According to DFT-r2SCAN, the (10-2) surface of Sr2P2S6 in P21/c has a specific surface energy of 0.30 J/m^2. At the DFT-r2SCAN level, ScMoSi in P4/nmm (remark: the magnetic order is undecided) shows a magnetic moment per atom of 0.06 μ_B/atom. At the HSE06+D3 level, rhombohedral Sb2Te3 in R-3m (temperature: 300) shows a maximum directional lattice thermal conductivity κ_lat at T = 300 K (BTE with HSE06 force constants) of 2.38 W/m-K, an average lattice thermal conductivity without isotope scattering at 300 K from the Boltzmann transport equation using HSE06 of 2.04 W/m-K, a four-phonon scattering fraction for heat-carrying phonons at 300 K (BTE, HSE06) of 8.2 %, a phonon MFP at 50% of cumulative κ_L at 300 K from the HSE06 Boltzmann transport equation of 11.2 nm, a κ_ph(300 K) along a from HSE06 Boltzmann transport calculations of 2.38 W/m-K and a b-axis lattice thermal conductivity at 300 K (HSE06, phonon BTE) of 2.38 W/m-K. Measurements on it find a thermal conductivity of 4 W/(m K) (in the basal plane, bulk, approximate). At the HSE06, with r2SCAN's spin-orbit correction level, HfBa2O4 in I4/mmm shows a calculated band gap energy E_g of the photodiode material of 4.85 eV. According to r2SCAN+rVV10, Sn2TiO4 in P42/mbc has an electron DOS mass of 1.93 m_e, a DOS effective mass m_d* for holes of 2.77 m_e, a smallest splitting between the lowest and next conduction bands near the conduction band minimum of 0.03 eV, an electron effective mass in the lightest direction of 1.06 m_e, a heaviest principal electron mass of 3.73 m_e and an abs(E_c↑ − E_c↓) of 0.00 eV. According to DFT-r2SCAN, Cu2RuY3 in P-3m1 has a volume of 20.3 A^3/atom. At the DFT-r2SCAN level, Gd3As2Te in C2/m shows a calculated band gap of 0.00 eV. At the DFT-r2SCAN level, Co4NiCd5 in P4/mmm shows a density of 9.19 g cm⁻³, an energy above the convex hull of competing phases of 294 meV atom⁻¹, a cohesive energy of the solid of 2.61 eV/atom and a DOS(E_F) of 0.41 per eV per atom. At the r2SCAN+rVV10 level, SiTe in P-3m1 shows a shear modulus of 24 GPa and a modulus of elasticity of 58 GPa. According to Boltzmann equation in r2SCAN, with K's mass set to 133, K2PbO3 in P63/mcm (temperature: 300, mass of: K, mass: 133.0) has an average lattice thermal conductivity at 300 K (BTE, r2SCAN) with the atomic mass of one element changed of 2.98 W/m-K, a r2SCAN Boltzmann-transport lattice thermal conductivity κ_l along the best-conducting direction at 300 K after mass substitution on one element of 3.37 W/m-K, a lattice thermal conductivity along the least conductive direction at 300 K (BTE, r2SCAN, one element's atomic mass modified) of 2.21 W/m-K, a lattice thermal conductivity anisotropy κ_max/κ_min at 300 K with one element's mass changed (BTE, r2SCAN) of 1.52, a mean phonon thermal conductivity of the isotopically pure crystal at 300 K from the Boltzmann transport equation in r2SCAN, with the mass of one element altered of 3.01 W/m-K and an average frequency-normalised phonon broadening at 300 K from Boltzmann transport in r2SCAN with a modified mass for one element of 2.43 %. At the Boltzmann equation in the hybrid HSE06, with Cu's mass set to 197 level, Sc5CuSe4 in I4/m (temperature: 300, grain: 20, mass of: Cu, mass: 197.0) (remark: without scattering by electrons; metallic, and in good metals electrons carry most of the heat; the lattice part leaves out scattering by electrons, so may be too high) shows a κ_L along b at 300 K (BTE, HSE06, one element's mass modified) of 7.17 W/m-K, a c-axis κ_L at 300 K (HSE06, phonon BTE, one element's mass modified) of 15.02 W/m-K and a mean LTC at 300 K and 20 nm grain size from BTE calculations with the HSE06 hybrid functional after changing one element's atomic mass of 4.18 W/m-K. According to strained cells' levels (r2SCAN, without spin-orbit coupling), HgMg2Te3 in Cc has a hole deformation potential of 1.5 eV. According to r2SCAN+rVV10, LiSiS2 in P2/c has a shear modulus of 17 GPa and a modulus of elasticity of 44 GPa. At the DFT-r2SCAN level, Ga3IrY2 in P63/mmc shows an incompressibility of 96 GPa. According to DFT-r2SCAN, Al5Ag3Ba in Cmcm has a resistivity ρ at 300 K of 33.8 μΩ-cm. At the r2SCAN+rVV10 level, the BiLaTe (102) surface in Pnma (remark: may be polar) shows a specific surface energy of 0.69 J/m^2. At the r2SCAN+rVV10 level, the In2Rb3As2 (001) surface in Immm shows a specific surface energy of 0.23 J/m^2. According to DFT-HSE06, BiLaO3 in R3c has a formation energy of -2.29 eV/atom. According to DFT-r2SCAN, GdB in Cmcm has an incompressibility of 63 GPa. According to DFT-r2SCAN, ZrTe4 in P4/mcc has a cutoff MFP giving half of the total lattice thermal conductivity at 300 K by the BTE with the r2SCAN meta-GGA of 52.0 nm and a four-phonon (4ph) share of scattering among the phonons responsible for heat transport at 300 K from the Peierls–Boltzmann equation in r2SCAN of 3.3 %. According to HSEsol, GaCuTeS in I212121 has a calculated E_g^dir of 1.36 eV, a bandgap calculated with spin–orbit coupling (SOC) of 1.22 eV, a density of 5.46 g cm⁻³ and an energy above the convex hull of competing phases of 63 meV atom⁻¹. According to r2SCAN+rVV10, Li2KAs in Pmmn has a formation energy of -0.71 eV/atom. According to DFT-r2SCAN, SrZrB2O6 in R-3 has a lattice thermal conductivity along the a axis at 300 K from the Boltzmann transport equation with r2SCAN of 5.21 W/m-K, a b-axis lattice thermal conductivity at 300 K from the Boltzmann transport equation with r2SCAN of 5.21 W/m-K, a lattice thermal conductivity κ_L in the c direction at 300 K from the phonon BTE with the r2SCAN functional of 3.44 W/m-K, a cutoff MFP giving half of the total lattice thermal conductivity at 300 K by the BTE with the r2SCAN meta-GGA of 16.2 nm, an isotope-pure κ_ph at T = 300 K, averaged over directions (BTE, r2SCAN) of 4.68 W/m-K and a four-phonon (4ph) share of scattering among the phonons responsible for heat transport at 300 K from the Peierls–Boltzmann equation in r2SCAN of 9.9 %. According to DFT-r2SCAN, Al8CoHf2 in P4/mmm has a density of 5.92 g cm⁻³, an energy above the convex hull of competing phases of 6 meV atom⁻¹, a cohesive energy of the solid of 4.63 eV/atom and a DOS(E_F) of 0.29 per eV per atom. According to Meep, on r2SCAN+U with the gap of HSE06, RbFeTi3O8 in Cm has a WGP extinction ratio at 365 nm of 0.3 dB and a 365 nm transmittance as a wire-grid polarizer of 96 %. According to r2SCAN, from the optical spectrum, Ta2Nb5W5 in C2/m has a Drude plasma energy ħω_p of 6.36 eV. At the r2SCAN+rVV10 level, Ag2SbTe3 in Immm shows a formation energy of -0.07 eV/atom. At the r2SCAN, from the optical spectrum level, BiZr in Cmcm shows a Drude plasma energy ħω_p of 2.24 eV. At the r2SCAN+rVV10 level, La4GeP2 in Cmcm shows a density of 5.46 g cm⁻³, an energy above the convex hull of competing phases of 37 meV atom⁻¹, a cohesive energy of the solid of 5.35 eV/atom and a DOS(E_F) of 0.54 per eV per atom. According to DD-RSH-CAM with spin-orbit coupling, Ga2TeS2 in I41md has a calculated band gap of 3.36 eV. At the r2SCAN, with independent particles level, Sc3In in Pm-3m shows a film k at 365 nm of 2.07 and a refractive index n of the film at 365 nm of 2.20. At the r2SCAN with independent particles and HSE06's gap level, YKGe2O6 in C2/c shows a V_d of 51.8, a spread of the absorption onset energy E_onset between polarisations of 0.26 eV, a high-frequency dielectric constant ε_∞ in the independent-particle approximation of 2.94, a photovoltaic efficiency limit for an absorber thickness of 500 nm of 0.0 % and an α at λ = 589 nm of 0.00 per μm.